Computed values

Formula  Symmetry  Case  Method  Remark  Result  lab value
Bi2Sb4Te9  #8  2D sheet, number of layers: 2  PBE+D3(BJ)  -  calculated direct band gap 0.475 eV  -
rutile iridium oxide (110) surface  -  t_film = 9.5 Å  MACE-MPA-0 (machine-learned potential)  -  surface energy per unit area 1.29 J/m2  -
TaNb2Ge6  C222  -  PBE  -  V/N 16.4 Å^3/atom  -
NdLaTe6  -  neutral Nd vacancy in a sheet, 32-atom cell  r2SCAN  doubtful  electron work function 5.28 eV  -
Ni3Cu3Al2 (11-20) surface  #166  t_film = 4.1 Å  EAM (force field)  -  surface energy per unit area 1.42 J/m2  -
HfSnSe4  #10  2D sheet, number of layers: 2  LDA  -  electron work function 6.16 eV  -
vacancy-ordered double perovskite cesium hexachloromolybdate(IV)  -  (111)-oriented surface, t_film = 12.2 Å  r2SCAN  -  electron affinity 5.11 eV  -
Cu2InGaO4 (10-10) surface  #164  t_film = 8.2 Å  PBE  doubtful: it includes the strain energy of another functional's geometry  surface energy per unit area 0.67 J/m2  -
Ga2AlAsSb2 (11-20) surface  #156  t_film = 6.4 Å  PBE  -  calculated band gap Eg 0.22 eV  -
zinc blende cadmium selenide (110) surface  #216  t_film = 11.0 Å  PBE  -  surface energy per unit area 0.27 J/m2  -
CrMoN2  #194  -  LDA  doubtful  electronic density of states near the Fermi level (within about 0.4 eV) 0.641 states/eV per atom  -
hexagonal lanthanum oxide (001) surface  -  t_film = 12.1 Å  PBEsol  -  electron affinity 1.54 eV  La2O3 (P-3m1): electron affinity 1.9 eV
NaCl-type hafnium carbide  -  O_C center, 1 out of 16  MACE-MPA-0 (machine-learned potential)  -  substitution energy -3.97 eV  -
beta-tin Si  I41/amd  (110) surface, 6.8 Å film  LDA  -  electron work function 5.06 eV  Si (Fd-3m): work function 4.7 eV (single crystal, (110) face, clean reconstructed surface)
K2BiAsSnS6  P3  -  PBEsol  -  harmonic mean of the directional hole effective masses 0.820 m0  -
MgBr2  -  sheet  rSCAN  -  ionization potential 7.17 eV  -
InAl3O6  #146  -  PBEsol  -  V/N 9.5 Å^3/atom  -
YIn3O6  #7  -  r²SCAN+D3(BJ)  -  ΔHf -2.35 eV/atom  -
GeSiN2O (010) surface  #8  t_film = 6.0 Å  PBE+D3  -  calculated direct band gap 1.786 eV  -
WSSe  P-3m1  Cl substituting for S, 1 in 8  MS2  doubtful: it includes the strain energy of another functional's geometry  substitution energy 1.65 eV  -
RuNiSi4  R-3m  (11-20) surface, 5.8 Å film  PBEsol  doubtful  electronic density of states near the Fermi level (within about 0.2 eV) 0.441 states/eV per atom  -
NiBi2SnO6  R3  neutral Bi vacancy (site 1 of 2), 30-atom cell  PBEsol  doubtful  net μ_spin per cell 3 μB  -
In2AsP  #156  -  r²SCAN+D3(BJ)  -  V/N 26.7 Å^3/atom  -
Al4AsP2Sb  #8  -  PBE  doubtful  harmonic mean of the directional hole effective masses 0.270 m0  -
TaVH  #8  Nb_Ta center (3-fold site), 12.5% Nb-doped  PBEsol  -  unit-cell parameter a 9.116 angstrom; cell length b 6.399 angstrom; c-axis lattice parameter 6.282 angstrom; average distance from the impurity site to the 3 nearest atoms 2.051 angstrom; relative change in volume per atom -0.061 %  -
InGa2Al3N6  Cm  neutral Al vacancy (site 1 of 3), 36-atom cell, from the pure elements  r2SCAN  -  E_f 9.45 eV  -
Al5GaN6  #157  -  WC  -  calculated band gap Eg 3.65 eV  -
ZnSnSb2  I-42d  (110) surface, 8.9 Å film  PET-MAD-S 1.6 (machine-learned potential)  -  surface energy per unit area 0.55 J/m2  -
MoSSe  #8  -  r²SCAN+D3(BJ)  -  calculated direct band gap 1.515 eV  -
Ge2Si9C  #156  neutral Si_Ge center (site 2 of 2), 48-atom supercell, elemental reference states  PBEsol  -  E_f -0.15 eV  -
alpha-cristobalite silica  -  Sb_Si center, 12.5% Sb-doped  LDA  -  net μ_spin per cell 1 μB; largest atomic spin magnetic moment 0.192 μB  -
WMoC2 (10-10) surface  #164  t_film = 5.1 Å  PBEsol  -  electronic density of states near the Fermi level (within about 0.2 eV) 0.721 states/eV per atom  -